With HSE06 on r2SCAN geometries, we obtain for an O atom (bonded to 1 In and 2 Zn; 3.56 Å from the defect) at an O vacancy holding one H (charge +1; as H on metal; the missing O was bonded to 3 In and 1 Zn; nearest metals In at 2.1 Å, In at 2.3 Å, Zn at 2.3 Å, In at 2.4 Å and Zn at 3.2 Å) in amorphous In-Ga-Zn oxide (In:Ga:Zn = 4:2:3) (remark: such values missed their lab check; a learned potential made the glass) a quadrupole coupling C_Q of ¹⁷O of 4.26 MHz.
With r2SCAN, we obtain for an O atom (bonded to 1 In and 3 Zn; 3.22 Å from the defect) at interstitial H (charge -1; as H on metal; nearest metals Zn at 1.7 Å, Zn at 1.8 Å, In at 2.8 Å, Zn at 2.9 Å and Zn at 3.1 Å) in amorphous ternary oxide containing indium and zinc in a mole ratio of 1 to 1 (remark: such values missed their lab check; a learned potential made the glass; usually not the lowest form at this charge) a quadrupole coupling C_Q of ¹⁷O of -2.81 MHz and a field-gradient asymmetry η of 0.61.
With r2SCAN, we obtain for an O atom (bonded to 2 In and 1 Zn at 1.97 to 2.07 Å) in non-crystalline In–Ga–Zn oxide with [In]:[Ga]:[Zn] = 3:1:1 (quenched, defect-free, sample ID 2) (remark: such values missed their lab check; a learned potential made the glass) a quadrupole coupling C_Q of ¹⁷O of 4.29 MHz and a field-gradient asymmetry η of 0.47.
Calculations on an O atom (bonded to 1 In, 1 Ga and 2 Zn; 3.20 Å from the defect) at interstitial H (charge -1; as a hydroxyl; nearest metals Zn at 2.3 Å, Zn at 2.6 Å, Zn at 2.6 Å, In at 2.7 Å and Zn at 2.9 Å) in amorphous phase of InGaZnO4 (3 K/ps quench) with LAK on r2SCAN geometries (remark: such values missed their lab check; a learned potential made the glass; metals trap two of the electrons, and in HSE06 such forms are almost never as stable as charge +1; includes a lasting rearrangement of the glass) yield a quadrupole coupling C_Q of ¹⁷O of 3.00 MHz.
With r2SCAN, we obtain for an O atom (bonded to 3 Ga; 3.09 Å from the defect) at interstitial H (charge -1; as H on metal; nearest metals Ga at 1.8 Å, In at 2.0 Å, Ga at 2.8 Å, Ga at 3.0 Å and Ga at 3.2 Å) in non-crystalline In–Ga–Zn oxide with [In]:[Ga]:[Zn] = 2:3:1 (remark: such values missed their lab check; a learned potential made the glass; usually not the lowest form at this charge) a quadrupole coupling C_Q of ¹⁷O of 5.41 MHz and a field-gradient asymmetry η of 0.49.
With LAK on r2SCAN geometries, we obtain for an O atom (bonded to 3 In and 1 Ga at 2.06 to 2.37 Å) in non-crystalline In–Ga–Zn oxide with [In]:[Ga]:[Zn] = 1:2:1 (quenched, defect-free, sample ID 4) (remark: such values missed their lab check; a learned potential made the glass) a quadrupole coupling C_Q of ¹⁷O of -2.83 MHz.
With r2SCAN, we obtain for an O atom (bonded to 1 Ga and 3 Zn; 3.18 Å from the defect) at an O vacancy (charge 0; the missing O was bonded to 4 Zn; nearest metals Zn at 1.4 Å, Zn at 1.9 Å, Zn at 1.9 Å, Ga at 3.3 Å and Zn at 3.5 Å) in amorphous ternary oxide containing gallium and zinc in a mole ratio of 1 to 5 (remark: such values missed their lab check; a learned potential made the glass) a quadrupole coupling C_Q of ¹⁷O of -2.53 MHz and a field-gradient asymmetry η of 0.67.
Calculations on an O atom (bonded to 3 In and 1 Ga; to 2 In and 1 Ga without the defect; 3.55 Å from the defect) at interstitial H (charge +1; as a hydroxyl; nearest metals In at 2.5 Å, In at 2.7 Å, In at 2.7 Å, In at 2.9 Å and In at 3.2 Å) in amorphous In-Ga oxide (In:Ga = 3:1) with LAK on r2SCAN geometries (remark: such values missed their lab check; a learned potential made the glass) yield a quadrupole coupling C_Q of ¹⁷O of 4.26 MHz.
With r2SCAN, we obtain for an O atom (neighbours Ga at 1.89 Å (which has 4 O), Ga at 1.94 Å (4 O), Zn at 2.05 Å (5 O), Ga at 2.26 Å (5 O); 3.7 Å from the defect) at an O vacancy holding one H (charge +1; as H on metal; the missing O was bonded to 2 Ga and 2 Zn; nearest metals Zn at 1.6 Å, Zn at 1.9 Å, Ga at 3.1 Å, Zn at 3.1 Å and Ga at 3.2 Å) in amorphous ternary oxide containing gallium and zinc in a mole ratio of 1 to 1 (remark: such values missed their lab check; a learned potential made the glass; includes a lasting rearrangement of the glass) a quadrupole coupling C_Q of ¹⁷O of -3.88 MHz and a field-gradient asymmetry η of 0.29.
With r2SCAN, we obtain for an O atom (bonded to 2 In and 2 Zn; 2.88 Å from the defect) at an O vacancy holding one H (charge +1; as H on metal; the missing O was bonded to 3 In and 1 Ga; nearest metals Ga at 1.8 Å, In at 2.4 Å, In at 2.5 Å, In at 2.5 Å and Ga at 3.6 Å) in non-crystalline In–Ga–Zn oxide with [In]:[Ga]:[Zn] = 2:1:2 (remark: such values missed their lab check; a learned potential made the glass) a quadrupole coupling C_Q of ¹⁷O of -1.92 MHz and a field-gradient asymmetry η of 0.74.
Calculations on an O atom (bonded to 4 In; 3.02 Å from the defect) (the lower in coupling of 2 such) at an O vacancy (charge +2; the missing O was bonded to 4 In; nearest metals In at 2.1 Å, In at 2.3 Å, In at 2.7 Å, In at 2.9 Å and In at 3.2 Å) in non-crystalline In–Ga–Zn oxide with [In]:[Ga]:[Zn] = 10:1:1 with LAK on r2SCAN geometries (remark: such values missed their lab check; a learned potential made the glass) yield a quadrupole coupling C_Q of ¹⁷O of -2.34 MHz.
Calculations on an O atom (bonded to 3 In and 1 Zn; 3.50 Å from the defect) at interstitial H (charge +1; as a hydroxyl; nearest metals In at 2.6 Å, In at 2.6 Å, In at 2.7 Å, In at 3.2 Å and In at 3.5 Å) in amorphous In-Ga-Zn oxide (In:Ga:Zn = 4:1:1) with r2SCAN (remark: such values missed their lab check; a learned potential made the glass; the structure isn't a minimum in HSE06) yield a quadrupole coupling C_Q of ¹⁷O of 1.45 MHz and a field-gradient asymmetry η of 0.59.
With HSE06 on r2SCAN geometries, we obtain for an O atom (bonded to 1 Ga and 2 Zn; 3.28 Å from the defect) at an O vacancy holding one H (charge +1; as H on metal; the missing O was bonded to 1 In, 1 Ga and 1 Zn; nearest metals Zn at 1.7 Å, Ga at 2.0 Å, In at 2.6 Å, Ga at 3.1 Å and Ga at 3.2 Å) in non-crystalline In–Ga–Zn oxide with [In]:[Ga]:[Zn] = 1:3:2 (remark: such values missed their lab check; a learned potential made the glass) a quadrupole coupling C_Q of ¹⁷O of -3.68 MHz.
Calculations on an O atom (bonded to 2 In, 1 Ga and 1 Zn; 3.35 Å from the defect) at interstitial H (charge +1; as a hydroxyl; nearest metals Zn at 2.3 Å, Zn at 2.5 Å, Zn at 2.5 Å, In at 2.6 Å and In at 2.7 Å) in non-crystalline In–Ga–Zn oxide with [In]:[Ga]:[Zn] = 3:1:2 with r2SCAN (remark: such values missed their lab check; a learned potential made the glass) yield a quadrupole coupling C_Q of ¹⁷O of 2.28 MHz and a field-gradient asymmetry η of 0.55.
With HSE06 on r2SCAN geometries, we obtain for an O atom (bonded to 1 In and 3 Zn; 3.25 Å from the defect) at an O vacancy holding two H (charge +2; as one H on metal and a hydroxyl; the missing O was bonded to 1 In and 2 Zn; nearest metals Zn at 1.9 Å, In at 2.2 Å, Zn at 2.4 Å, In at 3.1 Å and Zn at 3.6 Å) in amorphous In-Ga-Zn oxide (In:Ga:Zn = 2:1:3) (remark: such values missed their lab check; a learned potential made the glass) a quadrupole coupling C_Q of ¹⁷O of 3.55 MHz.
With HSE06 on r2SCAN geometries, we obtain for an O atom (bonded to 1 In and 3 Zn; 2.80 Å from the defect) at an O vacancy holding two H (charge 0; as two H on metals; the missing O was bonded to 1 In and 3 Zn; nearest metals Zn at 1.9 Å, Zn at 1.9 Å, In at 2.1 Å, Zn at 2.2 Å and In at 3.6 Å) in amorphous In-Ga-Zn oxide (In:Ga:Zn = 5:1:6) (remark: such values missed their lab check; a learned potential made the glass) a quadrupole coupling C_Q of ¹⁷O of 2.35 MHz.